Computed values

Crystal, Space group, System, Functional, Surface formation energy [J/m2]
ZrSiO4, I41/amd, "(110) surface, 9.4 Å film", SevenNet-0 (machine-learned potential), 1.12